| Compound | Space group | System | Functional | Mean distance d_avg of the 12 nearest atoms from the Tl site [Å] |
|---|---|---|---|---|
| thallium tin fluoride Tl2SnF6 | P-3m1 | in the Cs2SnF6 lattice | DFT (PBE) | 3.262 |